First-principles data

Crystal; Symmetry; Theory; Remark; Formation energy [eV per atom]
BLaNiP; P4/nmm, No. 129; r²SCAN; -; -0.80
KLuS2; R-3m; GGA-PBEsol; doubtful: it includes the strain energy of another functional's geometry; -1.95
Ge₂O₆Ti; C2, No. 5; GGA-PBEsol; -; -2.15
Pb₃S₄Sn; Cmmm, No. 65; GGA-PBE; -; -0.52